Calculated properties

ordered Cd0.25Zn0.75Te (Cm); PBEsol (remark: doubtful); orientationally averaged electronic relative permittivity εr,∞: 8.851; orientationally averaged refractive index in the long-wavelength limit: 2.975
vacancy-ordered double perovskite cesium hexaiodoplatinate, +2.4% biaxial strain in (001), no Poisson relaxation; r²SCAN; average nearest-neighbor distance: 3.025 Å; shortest center-to-vertex distance in the Cs coordination polyhedron: 4.147 Å; longest Cs bond length in the first coordination shell: 4.192 Å
WC-type NbN (P-6m2), +1% uniaxial strain along [0001]; LDA; min. optical phonon freq. at Γ (imag. as negative): 527.1 cm-1
AlGaNP (P3m1), +1.6% biaxial strain parallel to (0001); PBE (remark: without LO-TO splitting); top zone-centre optical mode: 678 cm-1
Ta3NbN4O4 (Cm), -1% biaxial strain in the (100) plane; r²SCAN (remark: doubtful); hole eff. mass (directional harmonic avg.): 1.161 mₑ
ZnSiO3 (zinc metasilicate) (R32); LDA+U; theoretical minimum vertical band gap: 3.859 eV
C2SiTa (P3m1); PBEsol (remark: without LO-TO splitting); top zone-centre optical mode: 783 cm-1
InNa3O2 (Pmmm); r²SCAN; atomic volume: 17.0 Å³ per atom
Cu2P2Zr (P-3m1), uniaxial [0001] strain of -1.2%; PET-OMAD-S (machine-learned potential); total energy per atom referenced to zero strain: 1.238 meV/atom; uniaxial stress (+ tensile, − compressive): -2.220 GPa
Cl3P3Sr2Zr2 (Amm2), at p = 2 GPa; PBE; DOS near EF (about ±0.2 eV): 0.101 states/eV per atom
Li2S4SnSr (I-42m), at p = 3 GPa; optB88-vdW; hole eff. mass (directional harmonic avg.): 0.776 mₑ
SnCO4 (P21); PBEsol; atomic volume: 11.4 Å³ per atom